[DFT (r2SCAN)] MnFr2Po2 (#72): mean-field transition temperature TMF = 275 K, Weiss constant θ = -293 K, spin wave (SW) bandwidth WSW = 28 meV, maximum magnon propagation speed = 16 km s⁻¹
[DFT (r2SCAN)] CoGdKO3 (#63): mean-field transition temperature TMF = 101 K
[DFT (r2SCAN)] RbK2C2O6 (#166): mean-field transition temperature TMF = 149 K, Weiss constant θ = 149 K, spin wave (SW) bandwidth WSW = 674 meV, spin wave stiffness D = 88 meV Å², exchange stiffness parameter = 0.19 pJ/m
[DFT (r2SCAN)] RhMnCuO6 (#15): mean-field transition temperature TMF = 260 K
[DFT (r2SCAN)] Y2RuSi2 (C2/m): mean-field transition temperature TMF = 78 K
[DFT (r2SCAN)] FeCaO3 (#74): mean-field transition temperature TMF = 680 K, Weiss constant θ = 679 K
[r2SCAN+rVV10] C6H6Cl2FeN2S2 (#15): mean-field transition temperature TMF = 35 K, Weiss constant θ = -48 K, spin wave (SW) bandwidth WSW = 3.8 meV, maximum magnon propagation speed = 1.9 km s⁻¹
[DFT (r2SCAN)] CoHf4 (#87): mean-field transition temperature TMF = 296 K, Weiss constant θ = 296 K, spin wave (SW) bandwidth WSW = 162 meV
[DFT (r2SCAN)] In3Sc5Ca (#193): mean-field transition temperature TMF = 204 K, Weiss constant θ = 203 K
[DFT (r2SCAN)] IrTlTeO6 (#74) (remark: With all its spins parallel, the crystal lies 49 meV per spin above this order in r2SCAN, which is far more than in the model. So its spins don't follow the model, and none of these values can be relied on): mean-field transition temperature TMF = 86 K, Weiss constant θ = -62 K
[DFT (r2SCAN)] In5AgTi6 (#65): mean-field transition temperature TMF = 429 K, Weiss constant θ = 198 K, lowest spin-wave speed c_min = 25 km s⁻¹
[DFT (r2SCAN)] PtMn2Ba3O9 (#166): mean-field transition temperature TMF = 254 K, Weiss constant θ = -275 K